RuRh2 [I4/mmm, tetragonal]; r2SCAN+rVV10; width of the energy window where the principal components of Re ε differ in sign: 0.00 eV; chroma in the L*a*b* color space: 3; lightness index L*: 92; a* (+ red, − green): -1; b* (yellowness/blueness): 2; minimum plasma energy over polarizations: 7.21 eV
PbAu2F8 [P-1]; r2SCAN+rVV10; cell volume per atom: 13.9 Å^3/atom
monoclinic Ag3VO4; r2SCAN+rVV10; density ρ: 6.46 g/cm^3; E_hull (compound itself excluded from the hull): -38 meV atom⁻¹; cohesive energy (E_coh): 4.50 eV/atom
Ge3Te4 [R-3m]; optB86b-vdW; net magnetic moment μ: 0.00 μB per atom
TiSn4O10 [P-421m, tetragonal]; r2SCAN+rVV10; bulk modulus B: 216 GPa
AuGaSe2 [Cc, monoclinic]; rev-vdW-DF2; net magnetic moment μ: 0.00 μB per atom
Y2AuSn [Fm-3m, cubic]; r2SCAN+rVV10; E_form: -0.81 eV/atom
Ga4Bi3As [P-43m]; Boltzmann equation in r2SCAN+rVV10 (remark: without scattering by electrons; metallic, and in good metals electrons carry most of the heat; the lattice part leaves out scattering by electrons, so may be too high); ratio of maximum to minimum directional lattice thermal conductivity at room temperature from the Boltzmann transport equation with the r2SCAN functional: 1.00; lattice thermal conductivity along the least conductive direction at room temperature (BTE, r2SCAN): 9.40 W/(m K); directionally averaged lattice thermal conductivity κL at room temperature from the r2SCAN phonon BTE: 9.40 W/(m K)